Co1 Ni2 Si5 V1(100) slab (Imm2), 5.7 Å film by r²SCAN => ⟨dNN⟩ 2.284 Å, distance between the top and bottom atomic planes of the slab 3.946 Å, shortest interatomic distance d_min 2.240 Å
Hg1 In4 P4 S1(11-20) slab (R3m), 4.2 Å film by HSE06 => ⟨dNN⟩ 2.455 Å, distance between the top and bottom atomic planes of the slab 2.855 Å, shortest interatomic distance d_min 2.368 Å
Rh5 Sr1 Y4(110) slab (P4/mmm), 4.8 Å film by r²SCAN => ⟨dNN⟩ 2.720 Å, distance between the top and bottom atomic planes of the slab 3.029 Å, shortest interatomic distance d_min 2.582 Å
Bi2 Cd1 Sn1(110) slab (I-42d), 7.1 Å film by r²SCAN => ⟨dNN⟩ 2.892 Å, distance between the top and bottom atomic planes of the slab 5.544 Å, shortest interatomic distance d_min 2.852 Å
Mg4 Pt1 Si2(11-20) slab (R-3m), 6.6 Å film by r²SCAN => ⟨dNN⟩ 2.531 Å, distance between the top and bottom atomic planes of the slab 4.562 Å, shortest interatomic distance d_min 2.358 Å
Cu1 Si1 Y1(11-20) slab (P-6m2), 16.3 Å film by r²SCAN => ⟨dNN⟩ 2.530 Å, distance between the top and bottom atomic planes of the slab 14.09 Å, shortest interatomic distance d_min 2.287 Å
C14 TiZn2(10-10) slab, 13.0 Å film by PBEsol => ⟨dNN⟩ 2.565 Å, distance between the top and bottom atomic planes of the slab 11.89 Å, shortest interatomic distance d_min 2.379 Å
Pt2 Rh1 Ru3(11-20) slab (P3m1), 8.1 Å film by r²SCAN => ⟨dNN⟩ 2.575 Å, distance between the top and bottom atomic planes of the slab 6.716 Å, shortest interatomic distance d_min 2.517 Å
Ir1 Na1 S2(10-10) slab (P-3m1), 9.4 Å film by HSE06 => ⟨dNN⟩ 2.447 Å, distance between the top and bottom atomic planes of the slab 8.152 Å, shortest interatomic distance d_min 2.262 Å
ordered Ga0.5Al0.5P(11-20) slab (R-3m), 5.8 Å film by HSE06 => ⟨dNN⟩ 2.271 Å, distance between the top and bottom atomic planes of the slab 4.247 Å, shortest interatomic distance d_min 2.171 Å
Bi1 Ge1 Pd1(001) slab (C2/m), 15.0 Å film by r²SCAN => ⟨dNN⟩ 2.614 Å, distance between the top and bottom atomic planes of the slab 12.92 Å, shortest interatomic distance d_min 2.500 Å
EuHgPb (P63mc), (10-10) surface, 12.9 Å film by PBEsol => ⟨dNN⟩ 3.074 Å, distance between the top and bottom atomic planes of the slab 11.83 Å, shortest interatomic distance d_min 2.943 Å